[HSE06 ΔSCF on r2SCAN+rVV10 geometries] F-terminated amorphous Al2O3 (7.2 F nm⁻²), surface Al atom (bonded to F and 4 O, and to C of the adsorbate; 1.8 Å below the adsorbate-free surface's top heavy atom) beside intact adsorbed CO, coverage 0.90 per nm² (remark: its lab check passed, but had no case like this; one small patch, and a learned potential made the glass; the surface is metastable, as it has a lower form): core-level Al 2p3/2 binding-energy shift (relative to the substrate's own line) = 0.80 eV
[PBEsol ΔSCF on r2SCAN+rVV10 geometries] bare (110) face of RuAl, surface Al atom (bonded to 6 Ru and 2 Al, and to Ta of the adsorbate; 0.3 Å below the adsorbate-free surface's top heavy atom) beside intact adsorbed TaCl5, coverage 1.00 per nm² (remark: its lab check passed, but had no case like this; at best metastable, as a reacted form is lower): core-level Al 2p3/2 binding-energy shift (relative to the substrate's own line) = -0.26 eV